compound	space group	system	functional	remark	formation enthalpy [eV]
TaSiC2	P63mc	neutral C vacancy (next to 3 Si and 1 Ta), 32-atom cell, from the pure elements	DFT-PBEsol	-	1.82
MoWS4	-	neutral S-on-W antisite in a sheet, 36-atom cell, from the pure elements	DFT-PBEsol	-	6.02
orthorhombic O3RuSr	Cmcm	point defect V_Ru^0, 30-site supercell, all Δμ = 0 relative to the elemental phases	DFT-PBE	-	2.22
hexagonal CaGa2	P6_3/mmc	point defect C_i^0, gallium-rich, 24 atoms/cell	PET-OMat-S (machine-learned potential)	-	2.03
diamond (C)	-	point defect F_i^0, 54-site supercell, all Δμ = 0 relative to the elemental phases	DFT-r2SCAN	-	12.81
Ga3P2As	P1	neutral P vacancy (site 1 of 4), 24-atom cell, from the pure elements	DFT-r2SCAN	doubtful: it includes the strain energy of another functional's geometry	3.25
rhombohedral ordered In0.5Al1.5O3	R3	point defect V_Al^0 (site 2 of 3), 40-site supercell, all Δμ = 0 relative to the elemental phases	DFT-PBEsol	-	12.20
zinc-blende InP	F-43m	neutral In interstitial, 32-atom cell, P-rich	DFT-PBEsol	-	3.95
trigonal ordered Mg0.25Cd0.25Zn0.5O	P3m1	point defect V_Mg^0, 32-site supercell, all Δμ = 0 relative to the elemental phases	DFT-PBEsol	-	8.22
monoclinic ordered Ga0.6Al0.4As0.8Sb0.2	Cm	point defect V_Al^0 (next to 4 As), 30-site supercell, all Δμ = 0 relative to the elemental phases	DFT-PBE	-	3.35
trigonal ordered Ge0.5SiSn0.5C	P3m1	point defect V_C^0 (next to 1 Si), 24-site supercell, all Δμ = 0 relative to the elemental phases	DFT-PBE	-	0.66
rock-salt NY	-	point defect V_Y^0, yttrium-rich, 32 atoms/cell	MACE-MPA-0 (machine-learned potential)	-	7.38
monoclinic C8HfSi7	Pm	point defect V_Si^0 (site 2 of 7), 32-site supercell, all Δμ = 0 relative to the elemental phases	r²SCAN+rVV10	doubtful: it includes the strain energy of another functional's geometry	5.55
trigonal MgO3Zn2	P3m1	point defect V_O^0 (site 5 of 6), 36-site supercell, all Δμ = 0 relative to the elemental phases	DFT-PBEsol	-	4.85
β-Cl2Mg	P-3m1	point defect V_Mg^0, +1% biaxial (0001) strain, 72-atom supercell, Mg-rich conditions	SevenNet-0+D3(BJ) (machine-learned potential)	-	5.77
orthorhombic Al12MoNb2Ta	Pmmm	point defect Mo_Nb^0, 32-site supercell, all Δμ = 0 relative to the elemental phases	PET-OMat-S (machine-learned potential)	-	0.52
ThGa	Pnma	neutral N interstitial, 32-atom cell, Ga-rich	DFT-PBEsol	-	-2.29
trigonal Pd2Si	P31m	point defect V_Si^0 (site 1 of 2), palladium-rich, 27 atoms/cell	DFT-PBE	-	0.29
H2MnO2	-	point defect V_Mn^0 in a sheet, 35-site supercell, all Δμ = 0 relative to the elemental phases	DFT-PBEsol	not the ground state	-0.56
trigonal ordered Cd0.25Zn0.75O	P3m1	point defect V_O^0 (site 3 of 4), 32-site supercell, all Δμ = 0 relative to the elemental phases	DFT-PBEsol	-	3.96
θ-Al2Cu	-	point defect V_Al^0, aluminum-rich, 24 atoms/cell	PET-OMat-S (machine-learned potential)	-	0.96
InC	Fm-3m	neutral In interstitial, 32-atom cell, In-rich	DFT-PBEsol	-	3.56
tetragonal CoHfNiSi2	I-4m2	point defect Si_Co^0, 25-site supercell, all Δμ = 0 relative to the elemental phases	DFT-PBEsol	-	1.50
trigonal ordered PtS0.5Se1.5	P-3m1	point defect S_i^0, 36-site supercell, all Δμ = 0 relative to the elemental phases	DFT-PBE	doubtful: it includes the strain energy of another functional's geometry	2.39